Computed values

Sn3Ga2Ba [P6/mmm, No. 191] / DFT (r2SCAN) / unscreened plasma energy of the conduction electrons 6.25 eV / minimum Drude plasma frequency over polarization directions 4.83 eV / lowest bulk plasmon energy 11.57 eV / plasmonic figure of merit −ε′/ε″ at 633 nm 1.1 / α_s (opaque sample) 21 % / visible light transmittance of a 10 nm film 20 %
AlLa4Ge3 [Pmm2, No. 25] / DFT (r2SCAN) / Fermi-level DOS projected onto La 5d orbitals (per eV per La atom) 0.69 / Fermi-level DOS projected onto La 4f orbitals (per eV per La atom) 0.071 / Fermi-level DOS projected onto Al 3p orbitals (per eV per Al atom) 0.30 / Fermi-level DOS projected onto Ge 4s orbitals (per eV per Ge atom) 0.022 / Fermi-level DOS projected onto Ge 4p orbitals (per eV per Ge atom) 0.18
Bi2Y6As3Te [C2/m, No. 12] / r2SCAN+rVV10 / As 4s-band center vs. E_F (occupied states) -11.14 eV / As 4p orbital occupancy per atom 4.0 / As 4p-band center vs. E_F (occupied states) -3.10 eV / Te 5s orbital occupancy per atom 1.6 / Te 5s-band center vs. E_F (occupied states) -12.38 eV / Te 5p orbital occupancy per atom 4.6
CsCrP2O7 [P21/c] / r2SCAN+U shifted to the HSE06 gap / energy at which direct absorption first reaches 1 per micrometre 4.94 eV / calculated onset energy in excess of the band gap E_g 0.02 eV / energy at which direct absorption first reaches 10 per micrometre 6.25 eV / absorption coefficient at 589 nm from direct transitions 0.00 per μm / photovoltaic efficiency limit of a 0.5 μm film from direct optical transitions 0.0 %
SnLa4 [Imma, No. 74] / DFT (r2SCAN) / absorptive part of the interband relative permittivity at 3 eV 13 / absorptive part of the interband relative permittivity at 5 eV 5.7
NH4B3O5 [C2/c, No. 15] / DFT (r2SCAN) / valence-band separation E_v1 − E_v2 0.14 eV
Ga2Ni7Ca3 [R-3m, No. 166] / DFT (r2SCAN) / Ni 3d orbital occupancy per atom 9.0 / Ni 3d-band center vs. E_F (occupied states) -1.68 eV / Ga 4s orbital occupancy per atom 1.4 / Ga 4s-band center vs. E_F (occupied states) -6.91 eV / Ga 4p orbital occupancy per atom 2.6 / Ga 4p-band center vs. E_F (occupied states) -3.56 eV
Cu3Pd4Ge [I4/mmm, No. 139] / DFT (r2SCAN) / shortest Pd–Cu bond length 2.59 angstrom / shortest Pd–Ge bond length 2.59 angstrom